Na5B6C2N4 (0001) surface (P-3, no. 147); r²SCAN+rVV10; γ_surf: 0.2 J m⁻²
NiSr2O4 (001) surface (Pnma, no. 62); r2SCAN; γ_surf: 0.7 J m⁻²
ZnTi2O (20-21) surface (P63/mmc, no. 194); r2SCAN; γ_surf: 1.6 J m⁻²
Ti7O13 (101) surface (C2/m, no. 12); r2SCAN; γ_surf: 0.7 J m⁻²
Ru4WSc3 (0001) surface (R-3m, no. 166); r2SCAN; γ_surf: 2.4 J m⁻²
V4Ni12Cu3Ga (P21/m), (001) surface; r2SCAN; γ_surf: 1.3 J m⁻²
Os2ThP2 (10-11) surface (P3221, no. 154); r2SCAN; γ_surf: 1.5 J m⁻²
PdCo (130) surface (Cmcm, no. 63); RPBE; γ_surf: 1.4 J m⁻²
NiAg4Sn4 (P-6m2), (10-14) surface, no spin; r2SCAN; γ_surf: 0.8 J m⁻²
rock-salt titanium carbide (100) surface (Fm-3m, no. 225); r2SCAN; γ_surf: 1.8 J m⁻²; vs measured: TiC (Fm-3m): mean surface energy = 1.19 J/m² (polycrystal)
PtRe5B (041) surface (Cmcm, no. 63); r2SCAN; γ_surf: 3.0 J m⁻²
MgZnTe2 (I-42d), (110) surface; r²SCAN+rVV10; γ_surf: 0.5 J m⁻²